Simulation summary

Formula & Symmetry & Theory & Volume [Å³ per atom] \\
\hline
Ag$_{2}$BeO$_{4}$Si & C222$_{1}$, orthorhombic & r2SCAN & 11 \\